Calculated properties

CuHf2Ru (#123) was studied in PBEsol, where its Debye characteristic temperature from elastic data equals 294.9 K.
Se6Sn5 (#12) was studied in PBEsol, where its Debye characteristic temperature from elastic data equals 203.1 K.
As4BeCaSi2 (#82) was studied in PBEsol, where its Debye characteristic temperature from elastic data equals 175.2 K.
Within HSE06, F6GeKLa (#143) is found to have a Debye characteristic temperature from elastic data of 294.6 K.
Within PBEsol, MoSiC2 (R3m) is found to have a Debye characteristic temperature from elastic data of 635.0 K.
Within PBEsol, ordered Rb0.5K0.5LiSe (#99) is found to have a Debye characteristic temperature from elastic data of 239.7 K.
In2Pd (#123) was studied in PBEsol, where its Debye characteristic temperature from elastic data equals 197.5 K.
AuCTi2 (#166) was studied in PBEsol, where its Debye characteristic temperature from elastic data equals 371.6 K.
Within PET-OMAD-S (machine-learned potential), AuPSr2 (#166) is found to have a Debye characteristic temperature from elastic data of 207.1 K.
Within Hartree-Fock+SOC, Ge3N2O3 (#63) (remark: doubtful: it relaxed to a cell whose proportions differ from the given one's by over 8%) is found to have a Debye characteristic temperature from elastic data of 693.0 K.
Within PBEsol, InLiP (#164) is found to have a Debye characteristic temperature from elastic data of 341.6 K.
Li2RaSe4Si (#121) was studied in HISS, where its Debye characteristic temperature from elastic data equals 226.2 K.
Within PBEsol, AlCdSbSe (#160) is found to have a Debye characteristic temperature from elastic data of 231.5 K.
Within PBEsol, Lu2O7TaY (#63) is found to have a Debye characteristic temperature from elastic data of 476.2 K.
RuNi2Ag (R-3m) was studied in PBEsol, where its Debye characteristic temperature from elastic data equals 410.8 K.
ordered Mg0.25Hg0.75Se (#221) was studied in PET-OMat-S (machine-learned potential), where its Debye characteristic temperature from elastic data equals 197.6 K.
CdNbPd2 (#123) was studied in BEEF-vdW, where its Debye characteristic temperature from elastic data equals 298.4 K.
IrPt3Si2 (#8) was studied in PBEsol (remark: doubtful: it relaxed to a cell whose proportions differ from the given one's by over 8%), where its Debye characteristic temperature from elastic data equals 335.4 K.
ordered TlGaSTe0.5Se0.5 (#6) was studied in PBEsol, where its Debye characteristic temperature from elastic data equals 187.1 K.
Within r2SCAN, GaNiRu2 (#123) is found to have a Debye characteristic temperature from elastic data of 468.6 K.
ordered Cd0.2Zn0.8S0.6Se0.4 (#160) was studied in PBEsol, where its Debye characteristic temperature from elastic data equals 284.5 K.
Within PBEsol, ordered Sr0.25Ba0.75S (#166) is found to have a Debye characteristic temperature from elastic data of 268.5 K.
Within AM05, CuInSO (C2/m) is found to have a Debye characteristic temperature from elastic data of 229.1 K.
Within PBEsol, PbHg2MgTeS3 (P1) is found to have a Debye characteristic temperature from elastic data of 143.5 K.
Within PBEsol, Ni2Sc2Sn (#71) is found to have a Debye characteristic temperature from elastic data of 297.8 K.
Ag2SiTe4Zn (#82) was studied in PBEsol, where its Debye characteristic temperature from elastic data equals 190.8 K.
Within PBEsol, ordered BeCd0.5Hg0.5S2 (#82) is found to have a Debye characteristic temperature from elastic data of 325.7 K.
ordered W0.75Mo0.25C (#25) was studied in PBEsol, where its Debye characteristic temperature from elastic data equals 683.8 K.
AgS2Sc (#115) was studied in BEEF-vdW, where its Debye characteristic temperature from elastic data equals 191.8 K.
BScSe3 (#167) was studied in PBEsol, where its Debye characteristic temperature from elastic data equals 300.8 K.
Within HSE06, Cl5Cs2ISn (#107) is found to have a Debye characteristic temperature from elastic data of 114.9 K.
Within HSE06, La2SnY (#123) is found to have a Debye characteristic temperature from elastic data of 220.1 K.